Calculated properties

Q: What does r2SCAN on HSE06 geometries give for a hydrogen–vacancy defect pair (H_i–Va_Ge) in germanium (Ge) (at the measured lattice, charge -2, spin 1/2, about Cs symmetry, nucleus: Ge with 4 Ge at 2.45 to 2.46 Å, 4.31 Å from the atom with the most spin, mean of 2 alike) (remark: probably depends on the cell's size; sensitive to the k-mesh; the isotropic part lacks core polarization)?
A: The isotropic ⁷³Ge hyperfine coupling a is -4.30 MHz and the axial ⁷³Ge hyperfine coupling b (A∥ = a + 2b) is -1.06 MHz.